Formula & Space group & Case & Functional & Remark & Result & measured \\
\hline
AlPtSc & #62 & - & r²SCAN & - & energy of formation -1.24 eV/atom & - \\
AuC4N4Ni & #63 & - & HSE06 & - & computed band gap 2.60 eV & - \\
CeRhSi3 & #107 & - & r²SCAN & - & net moment 0.00 μB/atom & - \\
AsGaN4Zn2 & #31 & - & r²SCAN & - & volume 11.4 Å³/atom & - \\
Cu2GeMnTe4 & #121 & - & r²SCAN+rVV10 & - & density 5.79 g/cm³; energy above competing phases 26 meV/atom; cohesive energy 3.42 eV/atom & - \\
AsGaTe & #62 & - & HSE06 & - & computed least direct gap 0.94 eV; computed band gap with spin-orbit coupling 0.73 eV & - \\
Bi3Mg2Sr2 & #12 & - & r²SCAN+rVV10 & - & density 6.16 g/cm³; energy above competing phases 14 meV/atom; cohesive energy 2.98 eV/atom & - \\
ZrTa2B4 & Immm & (112) surface & RPBE & on (112), with the saddle 0.39 eV below the gas & barrier to splitting gaseous H2O in RPBE 0.00 eV & - \\
La2GaN3 & C2/c & - & r²SCAN+rVV10, averaged at 300 K & - & mean hole mass 1.14 mₑ & - \\
NO2Zr6 & #58 & - & r²SCAN & - & density 6.84 g/cm³; energy above competing phases 20 meV/atom; cohesive energy 6.72 eV/atom; states at Fermi level 0.50 per eV per atom & - \\
Al12Sr & #139 & - & r²SCAN & - & density 2.92 g/cm³; energy above competing phases 50 meV/atom; cohesive energy 3.51 eV/atom; states at Fermi level 0.41 per eV per atom & - \\
galaxite (manganese aluminum oxide) & - & interstitial F & r²SCAN+U & - & binding energy of one added F atom 0.22 eV; volume that one added F atom takes up 5.3 Å³; change of the cell's net moment with one F atom added 1 μB & - \\
LaNi2P2 & #139 & (103)-oriented surface & RPBE & - & adsorption energy of O by RPBE -0.75 eV; adsorption energy of N by RPBE -0.15 eV; adsorption energy of N less that of O by RPBE 0.603 eV & - \\
GaMoO2 & P2/c & - & r²SCAN+rVV10 & - & energy of formation -1.50 eV/atom & - \\
Au3O6Pb & #148 & - & r²SCAN & - & density 8.97 g/cm³; energy above competing phases 179 meV/atom; cohesive energy 3.29 eV/atom; states at Fermi level 0.23 per eV per atom & - \\
In2LaNi2 & #139 & (110)-oriented surface, non-spin-polarized & r²SCAN+rVV10 & - & surface energy 1.30 J/m2 & - \\
wurtzite-derived Mg2N3Sb & #36 & - & HSE06 & - & volume 13.4 Å³/atom & - \\
NYZr3 & #221 & - & r²SCAN & - & shear modulus 51 GPa; Young's modulus 134 GPa & - \\
AsCoP & #14 & (100)-oriented surface & r²SCAN & on (100), N next to As, H to Co & barrier to splitting adsorbed NH3 in r2SCAN 1.50 eV; barrier to splitting gaseous NH3 in r2SCAN 0.67 eV; energy of NH3's fragments side by side in r2SCAN 0.08 eV; transition-state energy for splitting NH3 in r2SCAN 0.668 eV & - \\
cadmium nitride (Cd3N2) & #206 & non-spin-polarized & r²SCAN+rVV10 & - & energy of formation 0.39 eV/atom & Cd3N2 (Sc2O3 type, Ia-3): formation enthalpy 38.6 kcal/mol (298 K) \\
P2SiSr & #15 & (11-1)-oriented surface & r²SCAN & may be polar & surface energy 0.76 J/m2 & - \\
Al3Co7 & #12 & (101)-oriented surface & r²SCAN & - & surface energy 2.23 J/m2 & - \\
CuAu-I AlAs2Ga & - & - & the study of doping limits (r²SCAN+rVV10, against HSE06's band edges) & - & p-type doping limit above the valence-band top -0.50 eV; n-type doping limit below the conduction-band bottom -0.231 eV & - \\
CaCu2O3 & #59 & (110)-oriented surface & r²SCAN & - & adsorption energy of whole H2O in r2SCAN -1.00 eV & - \\
GeTe4Zn2 & #121 & - & r²SCAN & - & volume 31.0 Å³/atom & - \\
realgar (As4S4) & P21/c & - & r²SCAN+rVV10 & - & net moment 0.00 μB/atom & - \\
GeZr3 & #86 & interstitial N & r²SCAN & - & binding energy of one added N atom 2.72 eV; volume that one added N atom takes up 6.9 Å³; change of the cell's net moment with one N atom added 0.11 μB & - \\
Ga2Se6Zn3 & #5 & - & HSE06 & - & computed band gap 2.16 eV & - \\
Al5Co6Mn & #65 & - & r²SCAN & - & energy of formation -0.46 eV/atom & - \\
Pd5Ta & #12 & (001)-oriented surface & r²SCAN & - & surface energy 1.85 J/m2 & - \\
Cu2Se3SiTeZn & #8 & - & r²SCAN & - & binding energy of a hydrogen-like donor 13.1 meV; orbital radius of a hydrogen-like donor 48.2 Å; static permittivity that screens a point charge 11.4 & - \\
Ba3Sn2O7 & I4/mmm & - & r²SCAN+rVV10 & - & energy of formation -2.64 eV/atom & - \\